Calculated properties

We ran r²SCAN on MgMnMoO4 (Imm2, No. 44) and found that its calculated least direct gap is 0.54 eV.

We ran r2SCAN+U on Fe8GeSi3O16 (P-4m2) and found that its volume is 10.2 Å³ per atom.

When MnCuAsS (Cmcm, No. 63) is calculated with r²SCAN, the formation energy is -0.36 eV per atom.

When boron subarsenide (B6As) is calculated with diffusion Monte Carlo on cohesion (with LDA's fixed nodes, against r2SCAN), the correction by diffusion Monte Carlo to the cohesive energy is -0.11 eV per atom.

When SrMnHf2O6 (Pmc21, No. 26) is calculated with r²SCAN, the formation energy is -3.29 eV per atom.

We ran r²SCAN on Ti2Ga2Al3Ge (P-4m2, No. 115) and found that its density is 5.22 g/cm³, its energy above competing phases is -32 meV/atom, its cohesive energy is 4.15 eV/atom and its states at Fermi level is 0.21 per eV per atom.

We ran PBE on ScHfNi (Fmmm, No. 69) and found that its density is 8.50 g/cm³, its energy above competing phases is 60 meV/atom, its cohesive energy is 5.39 eV/atom and its states at Fermi level is 1.28 per eV per atom.

When CsLu3O4Br2 (P4/mmm) is calculated with r2SCAN+rVV10, the formation energy is -3.16 eV per atom.